DFT results

Formula & Symmetry & Case & Theory & Calculated energy band gap [eV] \\
\hline
tetragonal RbInHf$_{2}$O$_{6}$ & I$\bar{4}$2m & under 4 GPa pressure & HSE06@PBE & 3.12 \\
monoclinic HfWO$_{5}$ & Pm & strained +3.6% in shear between [010] and [001] & mBJ & 2.31 \\
CdI2 & - & sheet, +4% biaxial strain in its plane & vdW-DF2 & 2.16 \\
trigonal ZrSn$_{2}$S$_{3}$Se$_{3}$ & P3m1 & lattice parameters set to TiSn$_{2}$S$_{3}$Se$_{3}$ values & rev-vdW-DF2 & 0.00 \\
NbMoSe3S & P3m1 & - & GFN1-xTB (tight binding) & 0.00 \\
trigonal CaTiO$_{2}$S & P3m1 & lattice parameters set to CaTiO$_{2}$Se values & HSE06 & 2.14 \\
orthorhombic NaScHf$_{2}$O$_{6}$ & Pmm2 & under 4.5 GPa pressure & GLLB-SC & 6.20 \\
NaBiCl$_{4}$ & - & ultrathin sheet & LAK & 3.46 \\
spinel ZnIn$_{2}$O$_{4}$ & - & under uniaxial strain of -1% in the [111] direction & PBE & 1.16 \\
cubic CSiO$_{4}$ & F$\bar{4}$3m & - & r2SCAN & 6.28 \\
GaAlN2 & P3m1 & - & PBEsol & 2.60 \\
tetragonal Cr$_{3}$P & I$\bar{4}$2m & (110) plane strained biaxially by -3% & PW91 & 0.00 \\